MgO, (0001) film, about 11 Å thick
functional: LDA
calculated band gap: 3.38 eV

ordered Ge0.5Si2.5N4 [#6], neutral N_i, 28-atom cell
functional: r2SCAN
net spin moment of the cell: 1 μB
largest spin moment on one atom: 0.592 μB

Fe2Co5, (100) film, about 8 Å thick ({310} on the underlying cubic axes), with Ti for the outermost Fe
functional: r2SCAN
remark: doubtful
work function: 3.99 eV

cuprite cuprous oxide, neutral v_Cu, 24-atom cell
functional: r2SCAN
mean outward shift of the defect site's first shell of neighbours: -0.105 Å
largest shift of a host atom: 0.105 Å